Simulation summary

DFT-r2SCAN gives Fe5CoPd6 [Immm] a net magnetic moment μ of 1.66 μB/atom.